Task: estimate the optB86b-vdW on r2SCAN geometries result for Ag diffusion by exchange with a vacancy in RhAl (rhodium aluminide) [Pm-3m, No. 221] (substitutional on the Al site, paired with an Al vacancy, chemical potentials limited by the elemental phases or spontaneous vacancy formation, competing compounds neglected) (remark: the same calculation in r2SCAN missed its lab check; diffusion in real samples may be far faster).
Answer: activation energy of diffusion with equilibrium vacancies (Rh-rich) 2.55 eV and activation energy of diffusion with equilibrium vacancies (Al-rich) 4.28 eV

Q: What does r2SCAN on HSE06 geometries give for C on Si's site next to Cl on C's site in 4H-SiC [P63mc] (4H polytype, charge 0, spin 1/2, on the hexagonal site of C and the quasi-cubic site of Si, about Cs symmetry, nucleus: Si with 4 C at 1.88 to 1.91 Å and 1 Si at 2.65 Å, 2.65 Å from the atom with the most spin, mean of 2 alike)?
A: The net spin on the atom (in its Voronoi cell) is 0.055 electrons.

Q: What does transition-state theory on r2SCAN+rVV10 give for one H2 molecule in amorphous GeSe (at one cell's bottleneck, in a ring of 11 Ge and 5 Se atoms, centred 2.08 Å from the nearest atom of the undisturbed glass, closest contact H to Se 2.41 Å) (remark: not checked against measurements; a learned potential made the glass; uncertain by an order of magnitude or more; a real film may be far more permeable)?
A: The log10 of the permeability in mol/(m s Pa) (that cell's, dilute gas, 25 °C) is -26.6, the log10 of the permeability in mol/(m s Pa) (that cell's, dilute gas, 200 °C) is -21.5 and the log10 of the permeability in mol/(m s Pa) (that cell's, dilute gas, 400 °C) is -18.8.

Task: estimate the r2SCAN ΔSCF result for a Ga atom (neighbours O at 1.82, 1.82, 1.90 and 1.92 Å; nearest metal Ga at 2.65 Å; 3.52 Å from the defect) at an O vacancy (charge +2; the missing O was bonded to 2 Ga and 1 Zn; nearest metals Ga at 2.0 Å, Zn at 2.1 Å, Zn at 2.7 Å, Ga at 3.2 Å and Ga at 3.2 Å) in amorphous InGaZnO_x (In/Ga/Zn molar ratio 2/3/1) (remark: not checked against measurements; a learned potential made the glass; includes a lasting rearrangement of the glass; without the cell's charged background, about 0.2 eV higher per unit of positive charge).
Answer: core-level Ga 2p binding-energy shift (relative to its element's mean in the defect-free film) 0.75 eV

Task: estimate the r2SCAN on r2SCAN+rVV10 geometries result for an Al atom (in CH3Al; bonded to C, and to 4 Ta of the surface) of the adsorbed product of the step AlMe2* → AlMe* + Me* (earlier: AlMe3 monomer dissociates at its bond to Me) on bare Ta(110) (coverage 0.81 per nm²) (remark: the product may have lower forms).
Answer: Bader charge of Al (ground state) 0.85 e, Bader charge of Al (with the core hole, counting its charge) -0.04 e and adsorbate's gain of Bader electrons with the core hole (which overstates the charge transfer) 1.70

Task: estimate the HISS result for Ir on Ga's site in beta-Ga2O3 [C2/m] (on the Ga site with 6 O neighbours at a mean 2.00 Å, net spin 2 μB at charge +2 and 1 μB at charge +1) (remark: the host also self-traps holes; such values missed their lab check).
Answer: vertical emission energy if radiative (hole capture at charge +1) 0.57 eV and vertical photoionization energy (hole release from charge +2) 2.28 eV

Task: estimate the DFT-r2SCAN result for a defect pair of a F substitutional on O and the Zn vacancy in wurtzite zinc monoxide (net spin moment: 2 μB for charge +1, 1 μB for charge 0) (remark: one charge would lose its carrier to a band; depends on the cell's size; such energies were too low in their lab check).
Answer: vertical emission energy if radiative (electron capture at charge +1) 1.15 eV and vertical photoionization energy (hole release from charge +1) 0.11 eV

Task: estimate the DFT-HSE06 result for a defect pair of a C substitutional on O and an Y substitutional on Al in alpha-aluminum(III) oxide (charge +1, spin 1/2, about C1 symmetry, nucleus: C with 1 O at 1.54 Å, 3 Al at 1.98 to 2.10 Å and 1 Y at 2.49 Å, part of the defect and with the most spin) (remark: a lower, rearranged state exists).
Answer: principal ¹³C hyperfine value (smallest in size) 0.54 MHz, principal ¹³C hyperfine value (middle in size) 3.84 MHz, principal ¹³C hyperfine value (largest in size) 215 MHz and core-polarization part of the isotropic ¹³C hyperfine coupling -79.9 MHz

Task: estimate the HSE06//r2SCAN+rVV10 result for the removal of one surface atom as PI3(g) on I-covered InP(110) at a coverage of 4.1 I atoms/nm², starting from the clean surface (surface area of 1.47 nm² per cell) (remark: not checked against measurements; a rebuilt layer, which a real surface needn't reach; an upper bound).
Answer: removal energy (at the easiest site found, with any ligands taken from the surface) 5.65 eV

Task: estimate the harmonic transition-state theory on r2SCAN+rVV10//rev-vdW-DF2 result for the elementary step MoF6* + Al* ⟶ MoF5* + AlF* on Al-precovered Mo(110) at 14.3 Al per nm² (in-plane cell area 1.12 nm²) (remark: the same calculation in rev-vdW-DF2 missed its lab check on clean surfaces' barriers; an adsorbed state may be short-lived; the path may rise further; only an estimate, as no saddle converged; may be too fast, as any rise to the separated fragments isn't counted).
Answer: log10 of the forward rate constant in s⁻¹ (200 °C, per site at unit coverages) 6.9, log10 of the forward rate constant in s⁻¹ (300 °C, per site at unit coverages) 7.8 and log10 of the forward rate constant in s⁻¹ (400 °C, per site at unit coverages) 8.4

Q: What does RPBE give for Sc at the Σ5 (001) twist grain boundary in fcc Cu (1.56 solute atoms per nm²) (remark: the same calculation in r2SCAN missed its lab check)?
A: The segregation energy from its most stable site in bulk Cu (negative if bound) (most stable site) is -0.60 eV.

Q: What does ωB97M-V//ωB97X-D3(BJ) give for the gas-phase dissociative electron attachment e⁻ + Ti(NMe2)3(SMe) → Ti(NMe2)2(SMe) + NMe2⁻ (remark: not checked against measurements)?
A: The thermochemical threshold energy at 0 K is 2.80 eV.

Task: estimate the HSE06 on r2SCAN geometries result for the recoil ejection of Mg from the surface of initially clean MgO(100) in which O is replaced by 2 F, 5.7 per square nanometre (out-of-plane outward kick to Mg, surface bonds 1 Mg-O and 4 Mg-F, 0.16 Å below the highest atom, 1.41 nm² cell, T 0 K) (remark: not checked against measurements).
Answer: frozen-atom removal energy (to take neutral Mg far away with every atom frozen) 12.48 eV

Task: estimate the binary-encounter-Bethe (BEB) theory on G0W0 levels//ωB97X-D3(BJ) result for gaseous NbF4 (name: niobium tetrafluoride) (remark: not checked against measurements).
Answer: peak total electron-impact ionization cross section 8.84 Å² and electron energy at the peak of the ionization cross section 112 eV

Task: estimate the r2SCAN+rVV10 result for the reaction O-H* + BH3 → O-BH2* + H2 (first ligand exchange) on hydroxylated monoclinic HfO2(-111), with 2.3 terminal OH and 2.3 bridging OH per nm² (1.31 nm² cell) (remark: not checked against measurements).
Answer: adsorption energy before reaction (negative if bound) -2.03 eV

Q: What does DFT-HSE06 give for Pd on Zr's site in monoclinic ZrO2 [P21/c] (charge +1, spin 1/2, about C1 symmetry, nucleus: Zr with 7 O at 2.03 to 2.39 Å, 2.39 Å from the atom with the most spin) (remark: hardly checked against measurements for such a metal; a lower, rearranged state exists; the isotropic part is numerically unsure by about 3 MHz; the isotropic part lacks core polarization)?
A: The isotropic ⁹¹Zr hyperfine coupling a is 7.16 MHz.

Task: estimate the PBEsol ΔSCF on r2SCAN+rVV10 geometries result for a Cl atom (bonded to Ir of the surface) of reacted WOCl4 (split into Cl3OW (on Ir and O) and Cl (on Ir)) on Ir(111)-(2×2)-O (θ = 1/4, fcc sites) (coverage 0.98 × 10¹⁴ cm⁻²) (remark: not checked against measurements; other products may be lower).
Answer: core-level Cl 2p3/2 binding-energy shift (relative to Cl bonded to W in gaseous WOCl4, after adding the adsorbate-free surface's work function) -3.24 eV

Q: What does PBEsol ΔSCF on r2SCAN+rVV10 geometries give for a C atom (bonded to F, and to 2 Si and 2 Ti of the surface) of intact adsorbed CF on bare C54-TiSi2(001) (coverage 0.64 per nm²) (remark: not checked against measurements; the thin slab distorts; the surface is metastable, as it has a lower form; at best metastable, as a reacted form is lower)?
A: The core-level C 1s binding-energy shift (relative to C bonded to 4 H in gaseous CH4, after adding the adsorbate-free surface's work function) is -2.04 eV.

Task: estimate the HSE06 on r2SCAN geometries result for a Zn atom (neighbours O at 1.98, 2.00 and 2.05 Å; H at 1.62 Å; nearest metal Zn at 3.00 Å; 1.62 Å from the defect) at an O vacancy with one H 2.9 Å away (charge -1; as H on metal; the missing O was bonded to 1 Ga and 2 Zn; the metals nearest to the vacant site are Ga at 1.5 Å, Zn at 1.7 Å, Zn at 1.8 Å, Zn at 2.7 Å and Ga at 3.3 Å) in amorphous InGaZnO_x (In/Ga/Zn molar ratio 1/3/6) (remark: such values missed their lab check; a learned potential made the glass; metals trap two of the electrons, and in HSE06 such forms are almost never as stable as charge +1).
Answer: quadrupole coupling C_Q of ⁶⁷Zn 18.3 MHz and field-gradient asymmetry η 0.44

Q: What does r2SCAN+rVV10 give for the band of the C-H stretch of CH3 bonded to N (the 5th highest in wavenumber of 5 such; one mode per cell) at the reacting site after the step Hf(NMe2)4 → Hf(NMe2)3* + NMe2* on bare Ru(0001) (1.0 nm² cell) (remark: not checked against measurements; the product may have lower forms)?
A: The infrared intensity (per cell, field normal to the surface) is 0.7 km/mol.

Q: What does HSE06-D3(BJ)//r2SCAN+rVV10 give for the etch step (*C)2(*CH)CH + OH(g) → (*C)2(*CH)C• + H2O(g) (OH• taking H) on diamond(100)(2×1) with each dimer atom capped by one H (surface area of 1.01 nm² per cell) (remark: not checked against measurements)?
A: The adsorption energy before reaction (negative if bound) is -0.15 eV, the reaction energy (from the separated reactants to the separated products) is -0.63 eV, the reaction energy (from the separated reactants to the adsorbed products, before desorption) is -0.94 eV and the desorption energy of the gaseous product is 0.31 eV.

Q: What does ωB97X-D3(BJ) give for the gas-phase protolysis YCp3 + HCOOH → Y(HCOO)Cp2 + CpH?
A: The activation entropy at 298 K and 1 bar (from separated reactants, singlet path) is -166.2 J/(mol K) and the zero-point contribution to the activation enthalpy (from separated reactants, singlet path) is -8.9 kJ/mol.

Q: What does r2SCAN+rVV10 give for the band of the O-H stretch of hydrogen-bonded OH bonded to Si (2 modes per cell) at the reacting site before the step Hf-O-H* + AlMe3 → Hf-O-AlMe2* + CH4 (earlier: HfCl4 binds at O-H and loses Cl as HCl, then H2O replaces the grafted group's Cl with OH, releasing HCl (three times)) on OH-terminated α-cristobalite SiO2(101) with 4.9 single Si-OH groups per nm² (in-plane cell area of 1.6 nm²) (remark: such values missed their lab check in r2SCAN+rVV10; rough for a hydrogen-bonded group)?
A: The anharmonic wavenumber (Morse estimate) is 3072 cm-1.

Task: estimate the optB88-vdW//rev-vdW-DF2 result for Co(cyclo[C(CHCH3)CHCHCHCH]) adsorbed on Co/Si-terminated CoSi2(110) (remark: the same calculation in rev-vdW-DF2 missed its lab check; the surface itself rearranges).
Answer: formation energy (against Co(s), CH4(g) and H2(g)) 5.43 eV